{"compound": "Al₃Ru₂", "space_group": "I4/mmm", "system": "Co incorporated on the Al sublattice (next to 6 Al and 8 Ru), 1 of 15 replaced", "method": "DFT-PBEsol", "density of states within about 0.4 eV of the Fermi level [states/eV per atom]": 0.440, "spin polarisation near the Fermi level [%]": -19.47, "net spin moment of the cell [μB]": 0.981, "largest spin moment on one atom [μB]": 1.074}
{"compound": "GaInAg₂Y₄", "space_group": "R3̄m", "method": "DFT (LDA)", "density of states within about 0.4 eV of the Fermi level [states/eV per atom]": 0.801}
{"compound": "Al₂CuSe₄", "space_group": "P4̄2m", "system": "neutral Al vacancy, 28-atom simulation cell", "method": "DFT (LDA)", "remark": "doubtful: the average over energy may be far from the value at the Fermi level itself, and can even change the other way", "density of states within about 0.4 eV of the Fermi level [states/eV per atom]": 0.398}
{"compound": "MgLa2Cu3Zn4", "space_group": "P-4m2", "system": "neutral Cu-on-Zn antisite (site 1 of 3), 40-atom cell", "method": "BEEF-vdW", "density of states within about 0.4 eV of the Fermi level [states/eV per atom]": 0.727}
{"compound": "GaIn₂Zr", "space_group": "P4/mmm", "method": "DFT-r2SCAN", "density of states within about 0.4 eV of the Fermi level [states/eV per atom]": 0.407}
{"compound": "Y4Ga2Sn3Ge", "space_group": "Cm", "method": "DFT-PBEsol", "density of states within about 0.4 eV of the Fermi level [states/eV per atom]": 0.509, "shear modulus (Hill average) [GPa]": 33.67, "Young's modulus (Hill average) [GPa]": 87.40, "highest zone-centre vibration of the computed cell [cm⁻¹]": 205.6, "energy of mixing from Y2GaGe2 and Y2GaSn2 in the Immm structure [meV/atom]": 17.81, "Poisson's ratio (Hill average)": 0.298}
{"compound": "LaMg₄Sr₃", "space_group": "P4/mmm", "system": "Ca incorporated on the Sr sublattice (8-fold site), 1 of 12 replaced", "method": "vdW-DF-cx", "density of states within about 0.4 eV of the Fermi level [states/eV per atom]": 0.908}
{"compound": "Ta₆S₁₁Br", "space_group": "P3", "system": "two widely spaced dopants", "method": "DFT (LDA)", "density of states within about 0.4 eV of the Fermi level [states/eV per atom]": 0.533}
{"compound": "Mo₁₀Si₅P", "space_group": "C2", "method": "DFT-PBEsol", "density of states within about 0.4 eV of the Fermi level [states/eV per atom]": 0.710}
{"compound": "ZrTiCrN₃", "space_group": "I4mm", "system": "neutral N vacancy (next to 4 Cr, 1 Ti and 1 Zr), 30-atom simulation cell", "method": "r²SCAN+rVV10", "density of states within about 0.4 eV of the Fermi level [states/eV per atom]": 0.353, "spin polarisation near the Fermi level [%]": -18.54, "net spin moment of the cell [μB]": 11.79, "largest spin moment on one atom [μB]": 2.580}
{"compound": "TaMnIrRh", "space_group": "I-4m2", "system": "neutral Rh-on-Ir antisite, 32-atom cell", "method": "GAM", "density of states within about 0.4 eV of the Fermi level [states/eV per atom]": 0.781, "net spin moment of the cell [μB]": 0.001, "largest spin moment on one atom [μB]": 3.504}
{"compound": "CuHf₅Sb₃", "space_group": "P6₃/mcm", "system": "Si incorporated on the Sb sublattice, 1 of 12 replaced", "method": "DFT-PBEsol", "density of states within about 0.4 eV of the Fermi level [states/eV per atom]": 0.560}
{"compound": "ordered SnS₁.₂₅Te₀.₇₅", "space_group": "Pm", "system": "neutral Sn vacancy (site 2 of 4), 24-atom simulation cell", "method": "DFT-r2SCAN", "density of states within about 0.4 eV of the Fermi level [states/eV per atom]": 0.158}
{"compound": "LaCuIn", "space_group": "P31m", "system": "Sn substituting for In, 1 in 9", "method": "BLYP", "density of states within about 0.4 eV of the Fermi level [states/eV per atom]": 0.676}
{"compound": "GaPd₂RhSc₄", "space_group": "R3̄m", "method": "DFT-PBEsol", "density of states within about 0.4 eV of the Fermi level [states/eV per atom]": 0.635}
{"compound": "Nb₂Ti₃Ge₃", "space_group": "P6₃/mcm", "method": "r²SCAN+SOC", "density of states within about 0.4 eV of the Fermi level [states/eV per atom]": 0.672}
{"compound": "Zn2AlIn2MnS8", "space_group": "C2/m", "method": "BLYP", "density of states within about 0.4 eV of the Fermi level [states/eV per atom]": 0.175, "spin polarisation near the Fermi level [%]": 56.51, "largest spin moment on one atom [μB]": 3.665}
{"compound": "Zr5Te6", "space_group": "P-3m1", "system": "Y substituting for Zr (site 1 of 4), 1 in 15", "method": "HSE12s", "density of states within about 0.4 eV of the Fermi level [states/eV per atom]": 0.497}
{"compound": "VHf₂Si₂Ge", "space_group": "Cmmm", "method": "TM", "density of states within about 0.4 eV of the Fermi level [states/eV per atom]": 0.707}
{"compound": "Ge₂SbSe₃", "space_group": "P1̄", "system": "neutral Sb interstitial, 36-atom simulation cell", "method": "r²SCAN+rVV10", "density of states within about 0.4 eV of the Fermi level [states/eV per atom]": 0.163}
{"compound": "Sc4Zn3Al", "space_group": "R-3m", "system": "neutral Zn-on-Sc antisite (8-fold site), 32-atom cell", "method": "DFT-HSE06", "density of states within about 0.4 eV of the Fermi level [states/eV per atom]": 0.510}
{"compound": "PdIrY₂C", "space_group": "P4/mmm", "system": "neutral Ir vacancy, 40-atom simulation cell", "method": "HISS", "density of states within about 0.4 eV of the Fermi level [states/eV per atom]": 0.301}
{"compound": "V₈Nb₃Zr", "space_group": "P3m1", "system": "Hf incorporated on the vanadium sublattice (site 2 of 4), 1 of 24 replaced", "method": "DFT-r2SCAN", "density of states within about 0.4 eV of the Fermi level [states/eV per atom]": 1.154}
{"compound": "MoTa₂HfC₄", "space_group": "I4̄m2", "system": "neutral Hf vacancy, 32-atom simulation cell", "method": "HSE12s", "density of states within about 0.4 eV of the Fermi level [states/eV per atom]": 0.195}
{"compound": "Mg3PdAl", "space_group": "Pmmn", "method": "DFT-PBEsol", "density of states within about 0.4 eV of the Fermi level [states/eV per atom]": 0.368}
{"compound": "Ga₂AgAu₇Sb₂", "space_group": "I4/mmm", "system": "neutral Sb vacancy, 24-atom simulation cell", "method": "OFR2", "density of states within about 0.4 eV of the Fermi level [states/eV per atom]": 0.388}
{"compound": "Y4BSe3", "space_group": "Cmmm", "method": "HSEsol", "density of states within about 0.4 eV of the Fermi level [states/eV per atom]": 0.224, "shear modulus (Hill average) [GPa]": 59.00, "Young's modulus (Hill average) [GPa]": 144.0, "Poisson's ratio (Hill average)": 0.220, "longitudinal speed of sound in a polycrystal [km/s]": 5.406, "transverse speed of sound in a polycrystal [km/s]": 3.239}
{"compound": "HfZrTa2Se8", "space_group": "Cm", "system": "Br substituting for Se (site 6 of 8), 1 in 16", "method": "r²SCAN+rVV10", "density of states within about 0.4 eV of the Fermi level [states/eV per atom]": 0.354}
{"compound": "ordered In₀.₅Al₀.₅Se", "space_group": "I4/mcm", "system": "Te incorporated on the Se sublattice, 1 of 16 replaced", "method": "DFT-PBEsol", "density of states within about 0.4 eV of the Fermi level [states/eV per atom]": 0.122}
{"compound": "Pt₄BaSi₄", "space_group": "I4/m", "method": "DFT-PBEsol", "density of states within about 0.4 eV of the Fermi level [states/eV per atom]": 0.284}
{"compound": "Ga₃InIr₄La₂", "space_group": "P4̄m2", "system": "Pb incorporated on the In sublattice, 1 of 4 replaced", "method": "r²SCAN+SOC", "density of states within about 0.4 eV of the Fermi level [states/eV per atom]": 0.473}
{"compound": "Nb2Pd9In", "space_group": "P4/mmm", "method": "OFR2", "density of states within about 0.4 eV of the Fermi level [states/eV per atom]": 0.781}